Crystal & System & Theory & Remark & Adsorption energy E_ads (negative = exothermic) [eV] \\
\hline
AlMe2(OiPr) adsorbed on bare rutile TiO2(110) & intact molecule, surface coverage 0.87 nm^-2 & ωB97M-V//r²SCAN+rVV10 & not checked against measurements; depends on the slab's thickness; counts from the monomer, though the vapour can be largely dimers; at best metastable, as a reacted form is lower in r2SCAN+rVV10 & -2.85 \\
RuCpEt(CO)2 adsorbed on hydroxylated α-Al2O3(0001), with 15.3 bridging OH per nm² & intact molecule, surface coverage 0.73 nm^-2 & HSE06-D3//r²SCAN+rVV10 & not checked against measurements & -0.92 \\